Computed values

According to r2SCAN+U, Li2Ni2MoO5 (P-1, triclinic) has a mass density of 5.48 g/cm3 and a formation energy with respect to competing phases of 47 meV/atom.
According to r2SCAN+rVV10, Na3AuPo2 (R-3c, rhombohedral) has a mass density of 5.84 g/cm3, a formation energy with respect to competing phases of 26 meV/atom and a cohesive energy of 2.70 eV/atom.
At the r2SCAN level, TlRhO3 (R3c, rhombohedral) shows a mass density of 10.06 g/cm3 and a cohesive energy of 4.04 eV/atom.
In experiments on K3BAs2 (C2/c), the density is 2.468 g/cm³ (monoclinic, calculated from X-ray cell). At the r2SCAN+rVV10 level, K3BAs2 (C2/c) shows a mass density of 2.54 g/cm3, a formation energy with respect to competing phases of 57 meV/atom and a cohesive energy of 2.97 eV/atom.
At the PBE level, Hf4N5 (I4/m) shows a mass density of 11.37 g/cm3, a formation energy with respect to competing phases of 8 meV/atom, a cohesive energy of 7.37 eV/atom and a D(EF) of 0.17 per eV per atom.
According to LDA, Li3Zn (P-3m1) has a mass density of 2.28 g/cm3 and a D(EF) of 0.33 per eV per atom.
According to r2SCAN+rVV10, K4BaP2 (R3m, rhombohedral) has a mass density of 2.53 g/cm3, a formation energy with respect to competing phases of 5 meV/atom and a cohesive energy of 2.45 eV/atom.
At the r2SCAN level, K2Li(SCN)3 (Pna21, orthorhombic) shows a mass density of 1.76 g/cm3, a formation energy with respect to competing phases of 59 meV/atom and a cohesive energy of 4.63 eV/atom.
At the PBEsol level, Ra2RhH4 (I4/mmm, tetragonal) shows a mass density of 7.13 g/cm3 and a D(EF) of 0.31 per eV per atom.
At the r2SCAN+rVV10 level, CoSeI (Pmmn, orthorhombic) shows a mass density of 6.12 g/cm3, a formation energy with respect to competing phases of 62 meV/atom, a cohesive energy of 3.29 eV/atom and a D(EF) of 0.27 per eV per atom.
At the r2SCAN level, CsSbO2 (Pbcm, orthorhombic) shows a mass density of 4.75 g/cm3, a formation energy with respect to competing phases of 14 meV/atom and a cohesive energy of 3.85 eV/atom.
At the r2SCAN level, Sm3SbO7 (Cmcm) shows a mass density of 7.47 g/cm3.